formula, system, method, remark, result
otherwise H-passivated 4H-SiC(0001) surface with bilayer-high steps, "reaction B(CH3)3(g) → B(CH3)2* + CH3* (dissociative adsorption; B(CH3)2 goes to the C atom and CH3 to the Si atom) at an atom of a step's edge and a top atom bonded to it (bare C and bare Si), 2.62 nm² surface cell", ωB97M-V//r2SCAN+rVV10, r2SCAN+rVV10 missed its lab check on barriers, activation barrier (from the adsorbed state) 0.11 eV; transition-state energy (relative to the separated reactants) -0.50 eV; reverse barrier 2.19 eV; overall barrier (largest rise from any state to a later one) 0.11 eV
gas-phase dissociation SiHMe(OEt) → SiH(OEt) + CH3, -, CCSD(T)//ωB97X-D3(BJ), not checked against measurements, bond dissociation energy at 0 K 2.19 eV
pristine TiN(100), "TiCl4 adsorbed on a full inhibitor layer of acetylacetone (enol) (bound by Hacac → C5H7O2* + ½ H2; 3.4 per nm²), less one molecule per cell,, 1.78 nm² slab cell, gas phase at 10 Pa", transition-state theory on rev-vdW-DF2//r2SCAN+rVV10, "not checked against measurements; it binds more strongly between the inhibitors; the adsorbed precursor is ionized, so this holds only at about one per cell; with estimated vibrations", "log10 of the equilibrium fractional coverage by the intact molecule, ignoring reactions (250 °C) -5.6"
dissociation of adsorbed SiHCl₃ into SiHCl₂* and Cl* on Si-terminated t-MoSi₂(112) (tetragonal), -, harmonic transition-state theory on rev-vdW-DF2, this method missed its lab check on barriers, "log10 of the forward rate constant in s⁻¹ (200 °C) 6.7; log10 of the forward rate constant in s⁻¹ (300 °C) 7.7; log10 of the forward rate constant in s⁻¹ (400 °C) 8.3; log10 of the backward rate constant in s⁻¹ (300 °C, per site at unit coverages) -3.6; log10 of the reaction probability per collision from the gas (300 °C) -5.2"
the reaction CH2N* → CH2* + N* on Cu(111), -, r2SCAN+rVV10//rev-vdW-DF2, not checked against measurements, reaction energy (each species adsorbed separately) 1.70 eV
amorphous InZnO_x (In/Zn = 1/3), "O atom (bonded to 4 Zn; 3.46 Å from the defect) at an O vacancy (charge +2; the missing O was bonded to 1 In and 3 Zn; nearest metals Zn at 1.7 Å, In at 2.0 Å, Zn at 2.6 Å, Zn at 3.1 Å and Zn at 3.2 Å)", LAK on r2SCAN geometries, such values missed their lab check; a learned potential made the glass, quadrupole coupling C_Q of ¹⁷O 1.37 MHz
amorphous Al2O3 with 7.2 OH per nm², "reaction O-H* + MoOCl4 → O-MoOCl3* + HCl at a full inhibitor layer of (dimethylamino)trimethylsilane (bound by SiMe3(NMe2) + H* → SiC3H9* + C2H7N; 2.7 per nm²), 1.11 nm² cell, gas at 10 Pa", transition-state theory on HSE06-D3(BJ)//r2SCAN+rVV10, not checked against measurements; one patch of a glass that a learned potential made; the slab has a lower form; with estimated vibrations, Arrhenius activation energy of the reaction from the adsorbed state (400 °C) 1.32 eV; log10 of the rate constant of the reaction from the adsorbed state in s⁻¹ (400 °C) 2.5; log10 of the reverse rate constant in s⁻¹ (400 °C) 10.7; log10 of the reaction probability per collision (400 °C) -8.7
ionization equilibrium [Fe(C₆H₆O₇)(H₂O)₄]⁺ ⇌ H⁺ + [Fe(C₆H₅O₇)(H₂O)₃] + H₂O in aqueous media, "ligand, in any protonation state: citrate", PBE0-D3(BJ)/SMD//B3LYP-D4 with no outer waters and a literature proton hydration energy, the same calculation in ωB97M-V/SMD missed its lab check; the method's mean absolute error on like measurements is 4.1 log units, pKa at 25 °C -1.6